Calculated properties

[r²SCAN+rVV10] Pa-3 MgTe2(100) on P4/mmm K2PtCl4(001): work of separation per unit area = 0.211 J/m2, minimum distance across the interface d_min = 3.50 angstrom, interface dipole Δ = 1.22 eV
[r²SCAN+rVV10] palmierite-type Sr3V2O8(0001) on top of palmierite-type Ba3V2O8(0001): work of separation per unit area = 1.55 J/m2, minimum distance across the interface d_min = 2.65 angstrom, interface dipole Δ = 0.254 eV